r2SCAN+rVV10 predicts that K2PtSe2 in Immm has an average volume per atom of 26.4 A^3/atom. r2SCAN+rVV10 gives monoclinic InGe$_{2}$As$_{3}$Te in Cm a formation energy of -0.04 eV atom⁻¹.